Simulation summary

Task: estimate the Stillinger-Weber (force field) result for Cd2ZnSe3 [I-4m2] (P = 1.5 GPa).
Answer: average volume per atom 25.3 A^3/atom